orthorhombic Cu2GeSe3 (Imm2) was studied in r²SCAN, where its lowest optical phonon at the zone centre (negative if imaginary) equals 53.03 cm⁻¹, its mean lattice thermal conductivity at 300 K equals 5.547 W/(m K) and its mean lattice thermal conductivity at 300 K with a single isotope of each element equals 5.603 W/(m K). When Cu2GeSe3 (Imm2) is measured, the thermal conductivity is 2.4 W/(m K) (polycrystal, 298 K).
InAl3Bi4 (P3m1, trigonal) was studied in rev-vdW-DF2, where its volume equals 34.9 Å³ per atom.